Formula  Symmetry  System  Functional  Trap depth of the deepest defect level, relative to the nearest band edge [eV]
cubic In$_{4}$GeS$_{4}$  No. 205  Al in an interstitial position  r2SCAN, against HSE06's band edges  0.35
orthorhombic Sr$_{2}$Ga$_{2}$O$_{5}$  No. 61  Al in an interstitial position  r2SCAN, against HSE06's band edges  1.75